First-principles data

| formula | symmetry | case | method | remark | result |
|---|---|---|---|---|---|
| (2×1) reconstruction of clean Si(001) | - | band of the antisymmetric Si-H stretch of SiH3 bonded to Ge (2 modes per cell) at the reacting site after the step SiH4(g) → SiH3* + H* (at neighbouring atoms of two dimers in one row (bare Ge and bare Ge)), 2.4 nm² per periodic cell | r²SCAN+rVV10 | not checked against measurements; this method's intensities are noisy on Si and Ge, and weak ones by twofold or more; the product may have lower forms | out-of-plane IR intensity per cell 8.0 km/mol |
| α-Ti | P63/mmc | Re on Ti's site | GGA-PBEsol | this method missed its lab check | relaxation volume -3.8 Å³; slope of the defect formation energy versus biaxial strain in the (001) plane (tensile positive) 15 meV/%; lowest slope of formation energy vs. tensile strain among defect orientations, uniaxial stress along [100] -104 meV/%; dE_f/dε for uniaxial stress ∥ [100] (ε > 0 in tension, max. over orientations) 59 meV/% |
| gas-phase dissociative electron attachment e⁻ + BCl2(StBu) → BCl(StBu) + Cl⁻ | - | - | r²SCAN-D4//ωB97X-D3(BJ) | not checked against measurements | 0 K thermochemical threshold energy 1.20 eV |
| surface reaction CCHCHCCHCO_ads → CHCCHCHC_ads + CO_ads over Ir(111) | - | - | RPBE//rev-vdW-DF2 | - | activation energy from the adsorbed reactant 0.28 eV |
| monoclinic (P21/c) ZrO2 with Ti on 6.25% of the cation sites | - | clamped to the polar phase's (001) plane at -3% biaxial strain, in its own lowest orientation, one quasi-random Zr30Ti2O64 cell | r²SCAN | not checked against measurements | ⟨ε^S⟩, static relative permittivity 20.2; clamped static out-of-plane κ for the long axis along the film normal and the 2-fold axis in the film plane 16.7; average high-frequency dielectric constant ε∞ 5.00; lowest principal static dielectric constant at constant strain 16.3; intermediate principal value of the clamped static dielectric tensor 21.6; highest principal static relative permittivity at constant strain 22.6 |
| electron-induced heterolytic cleavage SnHI₂ → SnHI⁺ + I⁻ in the gas phase | - | - | B2GP-PLYP-D3(BJ)//ωB97X-D3(BJ) | not checked against measurements | 0 K thermochemical threshold energy 7.12 eV |
| initially bare anatase TiO2(101), after replacing 7.8 O per nm² by 2 F each | - | 1.16 nm² cell | HSE06//r²SCAN+rVV10 | a rebuilt layer, which a real surface needn't reach | highest occupied energy level of the slab with respect to vacuum -10.41 eV; vacuum-aligned CBM energy of the slab -6.51 eV |
| α-cristobalite SiO₂(101) slab terminated with Cl at an areal density of 4.9 nm⁻² | - | etch step (*O)3SiCl + HF(g) + H2O(g) → (*O)3SiF + HCl(g) + H2O(g) (HF replacing Cl, with H2O as the proton's relay), A_cell = 1.63 nm² | HSE06-D3(BJ)//r²SCAN+rVV10 with a ωB97M-V cluster correction | r2SCAN+rVV10 missed its lab check on barriers; a higher saddle may lie on the way | activation energy Ea with respect to the adsorbed reactant state 0.88 eV; transition-state energy relative to the separated reactants 0.17 eV; energy barrier for the back reaction from the adsorbed product complex 1.19 eV |
| Mg3Au | P63cm | r2SCAN structure | r²SCAN + Boltzmann transport with a constant relaxation time | this method missed its lab check on Hall coefficients for a constant mean free path; a component's sign depends on the scattering that is assumed; may not be converged | ordinary low-field Hall coefficient RH for B ∥ a at 295 K (negative for electrons) 1.96 ×10⁻¹⁰ m³/C; initial slope dρ_H/dB of the ordinary Hall resistivity at 295 K for B ∥ c (negative if electron-like) 0.413 ×10⁻¹⁰ m³/C; directional mean of the ordinary Hall coefficient for ωcτ ≪ 1 at 295 K (RH < 0 for electrons) 1.45 ×10⁻¹⁰ m³/C |
| parallel bilayer of GaSe with its upper layer shifted 5/12 of the cell's long diagonal from AbbA AbbA stacking | - | sites lettered from the bottom, anions in capitals, AbbA BccB is at 1/3 | r²SCAN+rVV10 | not checked against measurements | E_rel (reference: AbbA BccB stacking) 7.81 meV per unit cell; van der Waals gap (distance between facing atomic planes) 3.368 Å; electrostatic potential offset between vacuum plateaus (top minus bottom) -11.3 mV |
| tetragonal (P42/nmc) phase of ZrO₂ doped with Zn on 9.38% of cation sites, with 4.69% of the O sites vacant for charge compensation | - | cell and ions relaxed to zero stress, single Zr₂₉Zn₃O₆₁ SQS cell | LDA | the same calculation in r2SCAN+rVV10 missed its lab check; the tetragonal cell is distorted, and is tetragonal only on average | ⟨ε^S⟩, static relative permittivity 27.8; lowest principal static dielectric constant at constant strain 25.4; intermediate principal value of the clamped static dielectric tensor 27.6; highest principal static relative permittivity at constant strain 30.3 |
| 4H-SiC | P6₃mc, #186 | lithium dopant on a silicon site, polytype 4H, cubic (k) Si site, charge state -3, N_def = 1E20 cm^-3, carrier scattering of phonons omitted | r²SCAN + T-matrix and Boltzmann transport | this method missed its lab check on dopants that give free carriers; the defect's scattering is probably a little low | in-plane (⊥ c) lattice thermal conductivity at 300 K 294 W m⁻¹ K⁻¹; c-axis lattice thermal conductivity κL at 300 K 250 W m⁻¹ K⁻¹ |